r²SCAN with HSE06 band edges predicts that Pd at the Zn position (PdZn) in zinc selenide has a maximum stable charge state, q_max of 1 e and a minimum stable charge q_min of -1 e.

r2SCAN predicts that C doping on the O site in an amorphous Al2O3 capacitor stack with Ru(0001) electrodes on both sides (8.7 Å from the electrode's outer plane at interface 1, in the amorphous Al2O3, at a site bonded to 3 Al, 10.5×10¹³ per cm²) (remark: one site in one model; the defect moves or rebonds away from this site; includes another atom's leaving its site) has a charge state at the electrode Fermi level of 0.00 e, a ΔN_Bader of the electrode due to the defect (positive for electrons gained) of 0.06, a carbon Bader charge of -1.79 e and a d(C–O), shortest bond of the C atom of 1.580 Å.

r2SCAN predicts that an In atom (bonded to 6 O; 3.55 Å from the defect) at interstitial H (charge -1; as H on metal; nearest metals Ga at 1.6 Å, In at 2.9 Å, In at 3.1 Å, Zn at 3.2 Å and In at 3.3 Å) in amorphous 10:1:1 indium-gallium-zinc oxide (remark: not checked against measurements; a learned potential made the glass; the structure isn't a minimum in HSE06; usually not the lowest form at this charge; without the cell's charged background, about 0.2 eV higher per unit of positive charge; with the core hole its sign may differ) has an In 1s binding energy shift without final-state effects, relative to the In average in the defect-free film of 0.12 eV and an initial-state In 1s core-level shift (CLS) from the same atom's binding energy in the pristine structure of -0.07 eV.

r²SCAN+rVV10//rev-vdW-DF2 gives the decomposition Al(N(CH3)2)3(a) → Al(N(CH3)2)2(a) + N(CH3)2(a) on pre-covered Al-terminated RuAl(100), 11.2 F nm⁻² (1.61 nm² cell) (remark: the same calculation in rev-vdW-DF2 missed its lab check on clean surfaces' barriers; the layer rearranges into a higher form than its reference, and a lower one may exist; the barrier may be too high, as the path starts above the reactants' lowest state; the search may have missed a lower arrangement of the layer) an activation energy from the adsorbed reactant of 1.56 eV.

r²SCAN+rVV10//rev-vdW-DF2 gives the reaction SiH3N(CH3)2* → SiH2N(CH3)2* + H* on Si-terminated tetragonal WSi2(112) precovered with 12.9 O per nm² (1.24 nm² cell) (remark: the same calculation in rev-vdW-DF2 missed its lab check on clean surfaces' barriers; the surface itself rearranges; may include a further rebuilding of the surface) an activation energy from the adsorbed reactant of 1.37 eV and a ΔETS relative to the clean surface (gas-phase reference for both) of 0.75 eV.

r²SCAN on r²SCAN+rVV10 geometries gives a C atom (bonded to 3 H and N; one of 4 alike) of intact adsorbed Hf(NEtMe)4 on bare AlN(10-10) (coverage 0.59 per nm²) (remark: partly dissociated, with a bond stretched by over 18%; at best metastable, as a reacted form is lower) a ground-state QTAIM charge of C of 0.33 e, a QTAIM charge of C in the presence of the core hole, including the hole's charge of -0.79 e, a number of electrons gained by the adsorbate on core-hole formation from Bader analysis, which overestimates the charge transfer of 0.17 and a spread of initial-state C 1s binding-energy shifts over like sites (maximum minus minimum) of 0.81 eV.

binary-encounter-Bethe (BEB) theory on Hartree-Fock orbitals with an ωB97M-V threshold predicts that gaseous In(OiPr)3 (name: triisopropoxoindium) (remark: this method missed its lab check) has a maximum total electron-impact ionization cross section of 32.4 Å².

r2SCAN predicts that an O vacancy with added 2 H near the interface of amorphous Al2O3 on amorphous SiO2 (5.2 Å into the amorphous Al2O3 from interface 1) (remark: one site in one model; a nearby site is lower; a lower state of another sort isn't counted; includes a wider rearrangement of the stack; a lower structure may be missing; not checked against measurements) has an Eb (positive = bound) vs. 2 isolated interstitial H atoms 2.1 Å into a-Al2O3, EF at midgap of a-Al2O3 of 2.75 eV.

optB86b-vdW on r²SCAN geometries gives rhodium impurity atoms dissolved in Ta4N5 (I4/m, No. 87) (rich limits set by the pure elements or spontaneous vacancies, ignoring other compounds) (remark: not checked against measurements) a Ta-rich equilibrium activation enthalpy of interstitial diffusion, with its most stable site as the zero of energy of 6.29 eV and a N-rich equilibrium activation enthalpy of interstitial diffusion, with its most stable site as the zero of energy of 5.15 eV.

TASK gives O interstitial near the HfO2–Si(001) interface (0.9 Å into the amorphous HfO2 from interface 2, the lower (001) face of Si against HfO2, bonded to 1 Hf + 1 Si at charge 0, bonded to 1 Hf + 1 Si at charge -2) (remark: one site in one model; its rebonding leaves an atom further out short of a bond; the defect moves or rebonds away from this site; the same calculation in HSE06 missed its lab check) a spacing of the (q/q−1) and (q+1/q) charge transition levels, U_eff = ε(q/q−1) − ε(q+1/q), at q = -1 of -3.61 eV.

r2SCAN predicts that cleavage on the (101) plane of HfO2 (P21/c) (baddeleyite structure, axes a < b < c, β = 100°, cut between atomic planes 1.10 Å apart, with O outermost on both sides) has a cohesive stress at a rigid separation of 1.05 Å of 27.7 GPa, a cohesive stress at a rigid separation of 1.4 Å of 19.1 GPa, a cohesive stress at a rigid separation of 1.9 Å of 10.3 GPa, a cohesive stress at a rigid separation of 2.6 Å of 4.04 GPa and a cohesive stress at a rigid separation of 3.6 Å of 1.05 GPa.

r2SCAN predicts that a Ga atom (bonded to 4 O; to 5 O without the defect; 2.29 Å from the defect) at interstitial H (charge -1; as a hydroxyl; nearest metals Ga at 2.3 Å, In at 2.3 Å, In at 2.6 Å, In at 2.9 Å and Ga at 2.9 Å) in amorphous In-Ga-Zn oxide (In:Ga:Zn = 3:2:1) (remark: such values missed their lab check; a learned potential made the glass; it may ionize in a larger cell; metals trap two of the electrons, and in HSE06 such forms are almost never as stable as charge +1) has a ⁷¹Ga quadrupolar coupling constant C_Q of 16.6 MHz and an EFG asymmetry parameter η of 0.79.

r²SCAN ΔSCF gives an O atom (neighbours Ga at 1.83 Å (which has 4 O), Ga at 1.87 Å (4 O), Zn at 1.93 Å (3 O); 2.88 Å from the defect) at an O vacancy holding two H (charge 0; as two H on metals; the missing O was bonded to 2 Ga and 1 Zn; nearest metals Ga at 1.8 Å, Ga at 2.1 Å, Zn at 2.1 Å, Ga at 3.5 Å and Zn at 3.7 Å) in amorphous Ga-Zn-O with Ga:Zn = 1:1 (remark: not checked against measurements; a learned potential made the glass) an O 1s binding energy relative to the average for oxygen in the defect-free film of 0.45 eV.

r2SCAN predicts that N_i diffusion in wurtzite beryllium oxide (path: the lowest for long-range travel, charge -1) (remark: not checked against measurements) has a migration energy of 1.67 eV, a migration volume ΔVm = ∂Em/∂P of 0.0 Å³, a ∂Em/∂ε_biax in the (001) plane, tensile strain positive of -128 meV/%, a lower limit over orientations of the slope of hopping barrier versus tensile strain, uniaxial loading along [100] of -114 meV/% and a largest (most positive) strain coefficient of the migration energy among orientations, under uniaxial tension along [100] of 83 meV/%.

rev-vdW-DF2 predicts that Ir(CH2CHCH2)3(ads) → Ir(CH2CHCH2)2(CH2CHCH)(ads) + H(ads) on Ir(111) at a NH precoverage of 3.7 nm⁻² (1.61 nm² cell) (remark: this method missed its lab check on clean surfaces' barriers; counts from the reactant's rearranged layer; the top may be too high, as its layer is in a higher form than the reactant's; the search may have missed a lower arrangement of the layer; the barrier may be far too high, as the top wasn't joined to the reactant; the barrier may be too low, as DFT didn't follow the whole path; any barrier to entering the layer is left out; no saddle, as the path falls straight to the products) has a highest energy on the proposed pathway, relative to the vapor-phase reactant of -0.07 eV.

PBEsol gives the band of the Ge-S stretch of SH bonded to Ge and Hf (one mode per cell) at the reacting site after the step S-H* + HfCl4 → S-HfCl3* + HCl on Ge(100)-(2×1), with one SH and one H on each dimer, and every SH on the same side of the row (1.3 nm² cell) (remark: the product may have lower forms) a harmonic frequency ω of 306 cm^-1.